Q: What does DFT (r2SCAN) give for AlB5O (C2/m)?
A: The mean distance from B to its nearest neighbour is 1.653 Å and the mean distance from Al to its nearest neighbour is 1.744 Å.